Formula  Case  Method  Remark  Result
gaseous Nb(O)Me2  name: dimethyloxoniobium  r2SCAN-D4//ωB97X-D3(BJ)  not checked against measurements  vertical IE 7.52 eV; first adiabatic ionization energy 7.29 eV; vertical electron affinity (VEA) 0.63 eV
gaseous CF  name: carbon monofluoride  r2SCAN-D4//ωB97X-D3(BJ)  not checked against measurements  vertical IE 9.85 eV; vertical electron affinity (VEA) 0.38 eV; E(neutral) − E(anion) at the anion's equilibrium geometry 1.04 eV
gaseous ZnCl(OEt)  name: chloro(ethoxo)zinc  B2GP-PLYP-D3(BJ)//ωB97X-D3(BJ)  not checked against measurements  vertical IE 10.01 eV; first adiabatic ionization energy 9.63 eV; electron affinity (adiabatic) 0.75 eV; E(neutral) − E(anion) at the anion's equilibrium geometry 2.12 eV
gaseous tBu-amd  name: the neutral radical of the N,N'-di-tert-butylacetamidinato ligand  B2GP-PLYP-D3(BJ)//ωB97X-D3(BJ)  not checked against measurements  vertical IE 8.61 eV; adiabatic IE with rearrangement upon ionization 5.01 eV; vertical electron affinity (VEA) 1.92 eV; E(neutral) − E(anion) at the anion's equilibrium geometry 2.20 eV
gaseous WF6(NHMe2)  name: (dimethylamine)hexafluorotungsten  PBE0-D3(BJ)//ωB97X-D3(BJ)  not checked against measurements  vertical IE 11.58 eV; IE_ad (cation made up of loosely associated fragments) 8.36 eV; vertical electron affinity (VEA) 1.51 eV; AEA (anion consists of loosely bound fragments) 2.60 eV; vertical detachment energy (VDE) of the anion as a loosely bound fragment complex 3.73 eV
gaseous Ir(CNMe)  name: (methyl isocyanide)iridium  ωB97M-V//ωB97X-D3(BJ)  not checked against measurements  vertical IE 7.25 eV; first adiabatic ionization energy 7.14 eV
gaseous Ti(O)H2  name: dihydridooxotitanium  CCSD(T)//ωB97X-D3(BJ)  not checked against measurements  vertical IE 10.52 eV; vertical electron affinity (VEA) 1.22 eV; electron affinity (adiabatic) 1.64 eV; E(neutral) − E(anion) at the anion's equilibrium geometry 1.84 eV
gaseous Ga(OH)2  name: dihydroxogallium  B2GP-PLYP-D3(BJ)//ωB97X-D3(BJ)  not checked against measurements  vertical IE 8.72 eV; first adiabatic ionization energy 7.74 eV; vertical electron affinity (VEA) 1.55 eV; electron affinity (adiabatic) 2.02 eV; E(neutral) − E(anion) at the anion's equilibrium geometry 2.45 eV
gaseous InOF  name: fluorooxoindium  PBE0-D3(BJ)//ωB97X-D3(BJ)  not checked against measurements  vertical IE 9.88 eV; first adiabatic ionization energy 9.66 eV; vertical electron affinity (VEA) 1.14 eV; electron affinity (adiabatic) 2.06 eV; E(neutral) − E(anion) at the anion's equilibrium geometry 2.99 eV
gaseous InMeI  name: iodo(methyl)indium  CCSD(T)//ωB97X-D3(BJ)  not checked against measurements  vertical IE 7.49 eV; first adiabatic ionization energy 6.67 eV; electron affinity (adiabatic) 2.30 eV
gaseous SiFBrI  name: bromofluoroiodosilyl radical  ωB97M-V//ωB97X-D3(BJ)  not checked against measurements  vertical IE 8.72 eV; vertical electron affinity (VEA) 2.17 eV; electron affinity (adiabatic) 3.16 eV; E(neutral) − E(anion) at the anion's equilibrium geometry 3.73 eV
gaseous NEt3  name: triethylamine  B2GP-PLYP-D3(BJ)//ωB97X-D3(BJ)  -  vertical IE 7.95 eV; first adiabatic ionization energy 7.30 eV
gaseous AlH2(SH)  name: dihydrido(sulfanyl)aluminium  ωB97M-V//ωB97X-D3(BJ)  not checked against measurements  vertical IE 10.27 eV; first adiabatic ionization energy 9.71 eV; electron affinity (adiabatic) 0.32 eV; E(neutral) − E(anion) at the anion's equilibrium geometry 1.15 eV
gaseous Ta(NEt)Br3  name: tribromo(ethylimido)tantalum  r2SCAN-D4//ωB97X-D3(BJ)  not checked against measurements  vertical IE 9.11 eV; first adiabatic ionization energy 8.72 eV; vertical electron affinity (VEA) 0.90 eV; electron affinity (adiabatic) 1.24 eV; E(neutral) − E(anion) at the anion's equilibrium geometry 1.68 eV
gaseous RhMe2  name: dimethylrhodium  B2GP-PLYP-D3(BJ)//ωB97X-D3(BJ)  not checked against measurements  vertical IE 8.07 eV; vertical electron affinity (VEA) 1.01 eV; electron affinity (adiabatic) 1.08 eV; E(neutral) − E(anion) at the anion's equilibrium geometry 1.06 eV
gaseous WO2Et2  name: diethyldioxotungsten  PBE0-D3(BJ)//ωB97X-D3(BJ)  not checked against measurements  vertical IE 9.89 eV; adiabatic IE with rearrangement upon ionization 9.30 eV; vertical electron affinity (VEA) 0.62 eV; electron affinity (adiabatic) 1.17 eV; E(neutral) − E(anion) at the anion's equilibrium geometry 1.87 eV